Computed values

As measured, SiC (3C, F-43m) has a smallest direct gap of 6.0 eV (298 K). According to PBE+D3, 2H-SiC [P6$_3$mc] has a computed lowest direct band-gap energy E$_{dir}$ of 3.970 eV.
In experiments on unstrained W0.50Ta0.50Se2 (alloy, CdCl2 type, R-3m), the density is 8.999 g/cm³ (powder, X-ray density). At the PBE+D3(BJ) level, TaWSe$_4$ [P$\bar{6}$m2] (+2% uniaxial strain along [11-20]) shows a unit-cell parameter c of 12.67 angstrom, a density of 9.035 g/cm³, a mean NN distance of 2.559 angstrom, a d$_{min}$(Se–first shell) of 2.543 angstrom, a first-shell Se bond distance (max.) of 2.591 angstrom and an average transverse strain of -0.373 %.